DFT results

gallium mononitride (GaN), gallium-on-nitrogen antisite defect (GaN), spin-3/2 defect with charge +1 in a roughly C_3v configuration
functional: DD-PBE0 on HSE06 geometries
total net spin on gallium atoms: 1.97 electrons
total net spin on nitrogen atoms: 1.03 electrons

titanium-doped Hf₀.₅Zr₀.₅O₂, antipolar orthorhombic phase (Pbca), dopant concentration 6.25% of cation sites, epitaxially strained to the (111) plane of the polar phase at +1% biaxial strain, in its own lowest-energy orientation, single Hf₁₅Zr₁₅Ti₂O₆₄ SQS
functional: LDA
remark: not checked against measurements
smallest pseudocubic lattice constant: 4.978 Å
intermediate pseudo-cubic cell parameter: 5.020 Å
longest pseudocubic axis: 5.202 Å

chlorine adatom layer on the HfN(100) surface exposing both hafnium and nitrogen, slab cell with a surface area of 1.03 nm²
functional: RPBE//rev-vdW-DF2
remark: not checked against measurements; the program warned about an electronic state
average formation energy per adsorbate at a coverage of 8.8 nm⁻², relative to gas-phase Cl₂: -2.53 eV
average formation energy per adsorbate at a coverage of 9.7 nm⁻², relative to gas-phase Cl₂: -2.33 eV
average formation energy per adsorbate at a coverage of 10.7 nm⁻², relative to gas-phase Cl₂: -2.05 eV

Rh(cod) adsorbed on Rh(111) precovered with 4.0 N per nm², 1.01 nm² cell, cod: 1,5-cyclooctadiene
functional: rev-vdW-DF2
remark: this method missed its lab check on clean surfaces
energy of formation from Rh(s), CH₄(g) and H₂(g): 6.45 eV
coverage-induced change in adsorption energy from the clean surface (positive if weaker): -0.29 eV

two-atom system of uncharged Cl and I in free space, lowest electronic state found, head-on collision, vs. center-of-mass energy
functional: scalar-relativistic Hartree-Fock
remark: not checked against measurements
closest-approach distance at 1 eV: 1.958 Å
closest-approach distance at 3 eV: 1.849 Å
closest-approach distance at 10 eV: 1.658 Å
closest-approach distance at 30 eV: 1.432 Å
closest-approach distance at 100 eV: 1.139 Å
closest-approach distance at 300 eV: 0.851 Å

the gas-phase dissociation Ru(acac)3 → Ru(acac)2 + acac, acac: acetylacetonato
functional: PBE0-D3(BJ)//ωB97X-D3(BJ)
remark: not checked against measurements
bond dissociation energy at 0 K: 3.12 eV

clean (0001) surface of ruthenium, reaction MeSH → CH3S* + H* (MeSH = methanethiol), in-plane cell area 1.01 nm²
functional: r2SCAN+rVV10
remark: not checked against measurements
reaction energy to the adsorbed products, relative to the separated reactants: -3.22 eV

disilicon dinitride oxide (Si₂N₂O) (space group Cmc2₁), aluminum-vacancy pair (AlSi–VN), charge -1, spin 1/2, about C1 symmetry, nucleus: Si with 1 O at 1.63 Å and 3 N at 1.70 to 1.73 Å, 2.95 Å from the atom with the most spin
functional: HSE06
local spin population from Voronoi analysis: 0.011 electrons
l = 0 projected spin population in the atom's PAW sphere: 0.003 electrons
l = 1 component of the spin population in the atom's PAW sphere: 0.005 electrons
d-orbital spin population in the atom's PAW sphere: 0.002 electrons